RhH(CO)⁻ + CO⁺ ion-pair channel of gas-phase RhH(CO)2 under electron impact
functional: r²SCAN-D4//ωB97X-D3(BJ)
remark: not checked against measurements
thermochemical threshold at 0 K: 14.46 eV

indium zinc oxide (amorphous, 1 In per 3 Zn), O atom (bonded to 2 In and 2 Zn; 3.28 Å from the defect) at an O vacancy (charge 0; the missing O was bonded to 1 In and 3 Zn; nearest metals Zn at 1.7 Å, Zn at 1.9 Å, In at 2.2 Å, Zn at 2.4 Å and Zn at 3.1 Å)
functional: r²SCAN
remark: such values missed their lab check; a learned potential made the glass; it may ionize in a larger cell
¹⁷O QCC (C_Q): 2.29 MHz
quadrupole asymmetry parameter η: 0.65

thermal ALD of Mo on Mo(321) using sequential pulses of Cp2MoH2, O2 and H2, doses: 10 Pa for 2 s then 100 Pa for 10 s then 100 Pa for 10 s, with 5 s purges
functional: a mean-field microkinetic model on optB88-vdW//rev-vdW-DF2 (worse than guessing on published processes)
remark: this model missed its lab check; every site acts as a step edge in the model; the precursor already loosens a ligand as it lands; the model has no sink for the precursor's carbon, so any that stays limits growth; no sign that the precursor is stable; saturation is unsure, as dense layers rebuild the surface
ALD window upper limit (scan range 50–400 °C): 400 °C

Ir in place of one Al atom in the top plane of the Al/Sc-terminated Al3Sc(111) surface
functional: rev-vdW-DF2
height of Ir relative to the top atomic plane of the clean surface: -0.48 Å
displacement Δr of Ir from its nominal lattice site: 0.49 Å
nearest-neighbor Ir–Al distance: 2.64 Å
nearest-neighbor Ir–Sc distance: 2.66 Å
Ir Bader charge: -2.63 e
maximum displacement of the host atoms: 0.17 Å

gallium zinc oxide (amorphous, 5 Ga per 1 Zn), Ga atom (bonded to 4 O at 1.77 to 1.88 Å) (the lower in coupling of 2 such), no defects, quench #2
functional: HSE06 on r²SCAN geometries
remark: such values missed their lab check; a learned potential made the glass; the sign means little, as η is near 1
NQCC C_Q for Ga-71: -25.8 MHz

fluorinated wurtzite ZnO(10-10), with 11.9 F per nm², reaction Zn* + F* + HCl(g) → ZnCl* + HF(g) at a top Zn atom (originally bonded to 4 F and 1 O), 1.34 nm² cell
functional: rev-vdW-DF2//r²SCAN+rVV10
remark: not checked against measurements; the surface is metastable, as it has a lower form
reaction energy for uptake of the ligand: -0.55 eV

polar orthorhombic (Pca21) ZrO2 with C on 6.25% of the cation sites, stress-free, one quasi-random Zr30C2O64 cell, single domain, axis 1 the long one and 3 along the polarization as counted from fluorite
functional: DFT-LDA
remark: not checked against measurements
piezoelectric coefficient e33: -0.95 C/m²
piezoelectric coefficient e31: -0.79 C/m²
piezoelectric coefficient e32: -1.14 C/m²
piezoelectric coefficient e15: -0.09 C/m²
piezoelectric coefficient e24: 0.63 C/m²

(0001)-oriented α-Al2O3 with a hydroxylated surface, 15.3 bridge-bonded OH per nm², reaction O-H* + SiH2(NEt2)2 → O-SiH2(NEt2)* + HNEt2 (first ligand exchange), surface cell area 1.37 nm²
functional: RPBE//r²SCAN+rVV10
remark: r2SCAN+rVV10 missed its lab check on barriers
forward reaction barrier from the adsorbed state: 1.30 eV
transition state energy with respect to the isolated reactants: 1.69 eV
Ea,rev (from adsorbed products): 1.32 eV
effective energy barrier including the desorption step (largest climb from any state to any later state): 1.69 eV

O* on Ir(111) at an acac* precoverage of 3.1 nm⁻², 1.61 nm² cell, acac: acetylacetonate
functional: rev-vdW-DF2
remark: this method missed its lab check on clean surfaces; the layer rearranges into a lower form than its reference; the search may have missed a lower arrangement of the layer; the clean surface's cell may differ in width
adsorption energy difference from the bare surface (positive if weaker): 0.14 eV

isolated neutral Ar–V diatomic system, lowest-energy state found, with respect to the isolated atoms
functional: scalar-relativistic Hartree-Fock
remark: not checked against measurements
V(r = 0.5 Å): 877.9 eV
V(r = 0.6 Å): 524.5 eV
V(r = 0.7 Å): 321.4 eV
V(r = 0.8 Å): 196.2 eV
V(r = 0.9 Å): 125.1 eV
V(r = 1 Å): 84.46 eV

Hf0.5Zr0.5O2:Ba (Pca2₁, 3.12% cation-site substitution, 1.56% of O sites vacant for charge balance), single-domain (111) epitaxial film at +3% in-plane biaxial strain, single Zr16Hf15BaO63 SQS, 1 ∥ long axis, 3 ∥ polarization defined relative to the fluorite phase
functional: r²SCAN
remark: not checked against measurements; functionals disagree widely
effective piezoelectric coefficient d33,f of a clamped film along the film normal: -2.45 pm/V

electron-induced dipolar dissociation of gaseous SiCl(NCO) into Cl⁻ and Si(NCO)⁺
functional: ωB97M-V//ωB97X-D3(BJ)
remark: not checked against measurements
thermochemical threshold at 0 K: 7.67 eV

gaseous WCl2Br3, name: tribromodichlorotungsten
functional: ωB97M-V//ωB97X-D3(BJ)
W 5d contribution to the orbital from which the electron is removed in vertical ionisation: 62 %
Br 4p contribution to the orbital from which the electron is removed in vertical ionisation: 25 %
Cl 3p contribution to the orbital from which the electron is removed in vertical ionisation: 10 %
hole-orbital RMS radius (vertical ionisation): 1.8 Å

rock-salt BiSc [#225], r2SCAN-relaxed structure
functional: LAK + Boltzmann transport with a constant mean free path
remark: not checked against measurements; without dispersion, so weakly bound layers or chains may lie too far apart
orbital MR (B ⊥ I, Bλ = 100 T nm, three-axis average): 1.2 %
orbital MR (B ⊥ I, Bλ = 1000 T nm, three-axis average): 69 %
orbital contribution to the longitudinal magnetoresistance at Bλ = 100 T nm, averaged over x, y and z: 0.10 %
orbital contribution to the longitudinal magnetoresistance at Bλ = 1000 T nm, averaged over x, y and z: 1.8 %

gas-phase oxidative addition MoHCp(CO)2 + SiH4 → MoH2(SiH3)Cp(CO)2
functional: PW6B95-D3(BJ)//ωB97X-D3(BJ)
remark: the same calculation in ωB97M-V missed its lab check on transition metals' reaction enthalpies; the bond is only partly broken in the product
enthalpy of reaction at 298 K: -140.9 kJ/mol

rutile TiO2, C2/m film in (111) orientation, strained toward RuO2 by 50% of the lattice mismatch, ideal rutile axes labeled so that a ≤ b, one domain, fixed lattice vectors, T = 0 K
functional: r²SCAN+rVV10 with PBEsol's Born charges and ε∞
remark: this method missed its lab check; its symmetry isn't settled; undoped rutile TiO2 comes out much too soft
minimum eigenvalue of the total (electronic + ionic) dielectric tensor: 122
principal static dielectric constant ε2 (ε1 ≤ ε2 ≤ ε3): 249
largest principal static dielectric constant: 373

amorphous InGaZnO4 of low density (5.24 g/cm³), O atom (bonded to 2 In and 1 Ga at 1.80 to 2.20 Å), defect-free, quenched sample 3
functional: HSE06 on r²SCAN geometries
remark: such values missed their lab check; a learned potential made the glass
¹⁷O QCC (C_Q): 4.57 MHz

layered hexagonal phase of AlN containing zinc at 25% and tantalum at 12.5% of the cation sites, constrained to stay flat, fully relaxed, single Al30Zn12Ta6N48 SQS
functional: r²SCAN+rVV10
volume/cation: 21.17 Å^3
unit-cell c/a ratio: 1.294

non-crystalline In–Ga–Zn oxide with [In]:[Ga]:[Zn] = 1:1:4, O atom (bonded to 2 In and 2 Zn; 3.17 Å from the defect) at an O vacancy holding one H (charge +1; as H on metal; the missing O was bonded to 1 In and 2 Zn; nearest metals Zn at 1.8 Å, In at 2.0 Å, Zn at 3.0 Å, Zn at 3.1 Å and Ga at 3.1 Å)
functional: r²SCAN
remark: such values missed their lab check; a learned potential made the glass
¹⁷O QCC (C_Q): 2.36 MHz
quadrupole asymmetry parameter η: 0.64

loss of one Cl atom from adsorbed SiCl2CH3 to the Ni/Si-terminated NiSi(111) surface, leaving SiClCH3* and Cl*
functional: RPBE//rev-vdW-DF2
forward barrier Ea,fwd, referenced to the adsorbed reactant: 0.40 eV

bare Si(100), with buckled dimers (p(2×2)), one impact of a neutral 25 eV H atom, incident along the normal, aimed at a point 0.1 Å from the highest Si atom, on a line that passes 0.10 Å from Si at the top and 1.82 Å from Si 1.4 Å below the top, slab at 0 K, at the moment of the greatest force on the projectile
functional: r²SCAN molecular dynamics
remark: the pseudopotentials make the closest collision's repulsion too low; one trajectory, not a mean
projectile force F_proj: 119.6 eV/Å
distance between the projectile and the nearest Si atom: 0.65 Å
projectile depth coordinate measured from the host's highest atom (positive into the solid): -0.63 Å
projectile kinetic energy Ek: 0.74 eV

clean GaN(10-10) surface, reaction AlCl3(g) → AlCl2* + Cl* (dissociative adsorption; AlCl2 goes to the Ga atom and Cl to the N atom) at two bonded surface atoms (bare Ga and bare N), surface cell area 1.32 nm²
functional: r²SCAN+rVV10
QTAIM (Bader) charge of the reacting Ga atom at the transition state: 0.68 e
QTAIM (Bader) charge of the reacting N atom at the transition state: -1.27 e
QTAIM (Bader) charge of the reacting Al atom at the transition state: 2.33 e
QTAIM (Bader) charge of the reacting Cl atom at the transition state: -0.23 e

Cu on Nb's site in amorphous NbN, mean over sites
functional: PBEsol on r²SCAN geometries
remark: not checked against measurements; a learned potential made the glass; some hops differ from the host atom's; only 2 sites gave a value; sites were chosen for an easy hop of the host's atom
Eb(solute–V_Nb), neighbouring pair, positive for attraction: 0.07 eV

Si–N scission reaction between F⁻ and a water-solvated silicon nitride cluster (SiF3-NH2), plus 3 explicit H2O, etchant conc. 1 M, proceeding associatively
functional: LC-ωPBE-D3(BJ)/SMD//B3LYP-D4
remark: this method missed its lab check; no saddle was found, so a constrained structure stands in for it; in ωB97M-V/SMD it lies below a neighboring minimum, so is no barrier from that side
free energy of the Si–F bond-forming transition state TS1 relative to the isolated reactants at 25 °C: 30.9 kJ/mol